Calculated properties

| Formula | Space group | System | Theory | Remark | Volume change [%] |
|---|---|---|---|---|---|
| layered perovskite RuSr₂O₄ | I4/mmm | at 15 GPa | r²SCAN | - | -7.958 |
| Cr₄Mo₂NbZrC₄ | I4mm | at 7.5 GPa | r²SCAN | - | -2.603 |
| Ru₃TiBa₄O₁₂ | R3̄m | at 2.5 GPa | r²SCAN | - | -1.736 |
| C₃H₉In | P4₂/n | at 1.5 GPa | rVV10 | - | -9.727 |
| Rh₂YB₂C | I4/mmm | at 5 GPa | r²SCAN | - | -2.207 |
| PdNi₁₁V₂Ca₂ | I4/mmm | at 6 GPa | r²SCAN | - | -3.676 |
| Ti₃TaSi₄C₈ | R3m | at 6 GPa | r²SCAN | - | -2.871 |
| C₂₀H₁₄F₄O₄ | P1̄ | at 0.5 GPa | r²SCAN+D3(BJ) | - | -4.091 |
| In5GaN3As3 | P3m1 | at 10 GPa | r²SCAN | - | -7.667 |
| Ta₅CN₄ | R3̄m | at 3 GPa | r²SCAN | - | -0.879 |
| PbB₂ZrO₆ | R3̄ | at 4 GPa | HSE | - | -3.574 |
| B₂Cl₃I₃ | P6̄ | at 1 GPa | HSE06+D3 | - | -16.64 |
| FeN₃O₃Br | P6₃mc | at 3 GPa | HSE06+D3 | - | -16.30 |
| Nb₅Ge₃ | I4/mcm | at 15 GPa | r²SCAN | - | -6.530 |
| Mo₈Ta | I4/mmm | at 3 GPa | r²SCAN | - | -1.103 |
| C₁₈H₁₆S₂ | P2₁/c | at 1.5 GPa | r²SCAN+D3(BJ) | doubtful: two programs disagree under rVV10 | -8.821 |
| AgLuS₂ | I4₁md | at 6 GPa | HSE | - | -7.657 |
| Al₃Ag₃Co₂ | P4/mmm | at 10 GPa | GGA-PBEsol | - | -6.124 |
| Sb2O3 | P63mc | at 12 GPa | HSE | - | -8.546 |
| SrAlB2O6 | R-3 | at 4 GPa | r²SCAN | - | -3.745 |
| SnZnNa₂Se₄ | I4̄2m | at 4 GPa | HSE | - | -10.71 |
| C₁₀H₁₆O₅ | P1 | at 0.5 GPa | rVV10 | - | -3.116 |
| AlNa₃F₆ | I4/mmm | at 15 GPa | HSE | - | -19.65 |
| Ni₅Fe₃ | R3̄m | at 5 GPa | r²SCAN | - | -2.376 |